First-principles data

Crystal, Symmetry, Method, Heat of formation [eV per atom]
Zn15CrHf16O48, P1, r2SCAN meta-GGA, -2.87